| Formula | Space group | System | Theory | Remark | Result |
|---|---|---|---|---|---|
| gaseous TaMe3 | - | name: trimethyltantalum | binary-encounter-Bethe (BEB) theory on Hartree-Fock orbitals with an ωB97M-V threshold | not checked against measurements; Hartree-Fock's electronic state may differ from DFT's; a ground state's spin is unsure; spin-contaminated | total electron-impact ionization cross section at 8 eV 0.596 Å²; total electron-impact ionization cross section at 10 eV 1.31 Å²; total electron-impact ionization cross section at 12 eV 2.16 Å²; total electron-impact ionization cross section at 15 eV 3.81 Å²; total electron-impact ionization cross section at 20 eV 7.42 Å²; total electron-impact ionization cross section at 30 eV 11.9 Å² |
| tungsten replacing nickel at a Σ5 (310)[001] symmetrical tilt boundary in CsCl-structured NiAl | - | 3.86 solutes per nm² of boundary | LAK + Landauer transport | the same calculation in r2SCAN missed its lab check on pure metals' clean boundaries; may not be converged | specific resistance added to the clean boundary's 0.311 fΩ m²; specific resistance 0.906 fΩ m²; mean electron reflection probability 47.5 %; Landauer conductance per area 0.5241 ×10¹⁵ S/m² |
| CdS | P63mc | lithium on a cadmium site at an I2-type (0001) stacking fault, in the q = -1 charge state | PBEsol on r2SCAN geometries | not checked against measurements | segregation energy (on the site nearest the fault plane, negative if bound, from the side of the polar fault on which the guest's energy is lower) 0.035 eV; segregation energy (on the lowest site near the fault, negative if bound, from the side of the polar fault on which the guest's energy is lower) 0.009 eV |
| the Al-terminated θ-CuAl2(110) / 11.5 F atoms per nm² / Al2-terminated θ-CuAl2(110) junction | - | listed from the bottom up, close-packed rows parallel | GGA-PBEsol | the same calculation in r2SCAN missed its lab check; an idealized interface; the parted faces rebuild; a lower structure may exist | work of separation (at the weakest cut) 0.67 J/m² |
| gaseous WCp(NO) | - | name: (cyclopentadienyl)(nitrosyl)tungsten | PBE0-D3(BJ)//ωB97X-D3(BJ) | a ground state's spin is unsure | electronic energy of the quintet relative to the triplet 0.13 eV; electronic energy of the singlet relative to the triplet 0.17 eV |
| interstitial H in amorphous In-Ga-Zn oxide (In:Ga:Zn = 1:1:4) | - | charge -1, with H bonded to Zn at 1.62 Å, Zn at 1.96 Å, and 2.55 Å from the nearest O | r²SCAN | a learned potential made the glass; this method's wavenumbers just missed their lab check | highest harmonic wavenumber of H 1573 cm-1; Bader charge of H -0.46 e |
| Mg-doped tetragonal (P42/nmc) Hf0.5Zr0.5O2 with Mg on 3.12% of cation sites and compensating vacancies on 1.56% of O sites | - | on a (111) polar-phase template at -3% epitaxial strain, in its own energetically favored orientation, one Zr16Hf15MgO63 quasirandom configuration | DFT-LDA | the same calculation in r2SCAN+rVV10 missed its lab check; the tetragonal cell is distorted, and is tetragonal only on average | energy relative to the polar Pca21 film -24.9 meV per formula unit |
| the gas-phase ion-pair formation e⁻ + BF3(OMe2) → BF2(OMe2)⁺ + F⁻ + e⁻ | - | - | ωB97M-V//ωB97X-D3(BJ) | not checked against measurements | thermochemical threshold energy at 0 K 8.97 eV |
| alpha-quartz SiO2 | P3221 | complex formed by an oxygen interstitial and a germanium-for-silicon substitution, charge +1, spin 1/2, about C1 symmetry, nucleus: Si with 4 O at 1.57 to 1.76 Å, 2.47 Å from the atom with the most spin | HSE | the isotropic part lacks core polarization | isotropic ²⁹Si hyperfine coupling a 8.87 MHz; axial ²⁹Si hyperfine coupling b (A∥ = a + 2b) -1.12 MHz |
| Ti–O bond cleavage in Ti(OH)2F-OTi(OH)3 (a cluster model of TiO2) by H2O2 in aqueous solution with the reagent's O–O bond left intact | - | pathway with the entering group first bound to the metal, at 1 M etchant with 3 more explicit waters | LC-ωPBE-D3(BJ)/SMD//B3LYP-D4 | this method missed its lab check; the change with temperature is unreliable; the metal has fewer neighbors than in many solids, so may react far more easily than its film; the metal may hold too few waters; ωB97M-V's barriers on metals are below measured ones; forms with a further bridge, which can be much lower, were left out | log10 of the Eyring rate per bond in s⁻¹ (80 °C, 1 mol/L of etchant) 6.6 |
| scission of surface-bound CH2CH into surface-bound CH2 and CH on Rh(111) | - | - | r2SCAN+rVV10//rev-vdW-DF2 | the same calculation in rev-vdW-DF2 missed its lab check; the slab's lower magnetic state isn't used | activation barrier from the adsorbed reactant 0.93 eV |
| Si | Fd-3m | ordered alloy with As on 1 of 32 Si sites, neutral Si31As cell of symmetry I-43m, in shear on (111) along [11-2], other stresses relaxed | r²SCAN | - | volume change (at 1.4% shear strain) 0.0 %; volume change (at 3.5% shear strain) 0.0 %; volume change (at 7% shear strain) -0.1 %; volume change (at 10.5% shear strain) -0.3 %; volume change (at 14% shear strain) -0.6 %; volume change (at 17.5% shear strain) -0.9 % |
| 4H-SiC | - | complex formed by a vacant carbon site and a magnesium-for-silicon substitution, 4H polytype, charge -1, spin 1/2, on the hexagonal site of C and the quasi-cubic site of Si, about Cs symmetry, nucleus: Si with 3 C at 1.87 to 1.91 Å, 3.2 Å from the atom with the most spin, mean of 2 alike | HSE | the isotropic part lacks core polarization | isotropic ²⁹Si hyperfine coupling a -64.5 MHz; axial ²⁹Si hyperfine coupling b (A∥ = a + 2b) -9.54 MHz |
| gaseous Ir(hfac)(CO)2 | - | name: dicarbonyl(hexafluoroacetylacetonato)iridium | ωB97M-V//ωB97X-D3(BJ) | not checked against measurements | vertical ionization energy 8.92 eV; adiabatic ionization energy 8.65 eV; vertical electron affinity 1.59 eV; adiabatic electron affinity 2.04 eV; anion vertical detachment energy 2.38 eV |
| wurtzite AlN with Ga on 12.5% of the cation sites and Lu on 12.5% of the cation sites | - | stress-free, one quasi-random Al36Ga6Lu6N48 cell | DFT-LDA | the same calculation in r2SCAN+rVV10 missed its lab check | optical permittivity perpendicular to c 5.00; optical permittivity along c 5.19 |
| Ge | Fd-3m | interstitial germanium atom at a 90° Shockley partial dislocation, Burgers vector 1/6⟨112⟩, line along ⟨110⟩, glide plane (111), core structure: glide set, with the double-period reconstruction, one defect per 16.1 Å of line | r²SCAN | not checked against measurements | transition level above the bulk valence band (0/-1, at the core) 0.21 eV; transition level above the bulk valence band (+2/0, in the bulk) 0.17 eV |